{"formula": "nickel disilicide", "case": "open step along [11-2] on the (111) surface, fluorite structure, unreconstructed, full Si-Ni-Si trilayer termination, single-layer step on vicinal (375), terrace width 9.5 Å, most stable edge in PBEsol at midpoint chemical potentials, lowest-coordinated edge atom 5-fold Si, 1 excess Si per period relative to bulk and terraces", "xc": "DFT-PBEsol", "remark": "the same calculation in r2SCAN+rVV10 missed its lab check", "step-edge formation energy per repeat (Δμ at the centre of the window between the elemental limits) [meV]": 1184, "formation energy per unit length of step edge (chemical potentials centered between the pure-element bounds) [meV/Å]": 179.4, "ledge energy per edge period in equilibrium with a pure nickel reservoir [meV]": 1523, "ledge energy per edge period in equilibrium with a pure silicon reservoir [meV]": 846}